Simulation summary

## CaLaO4F [Cm]
r2SCAN meta-GGA results
bulk modulus: 108 GPa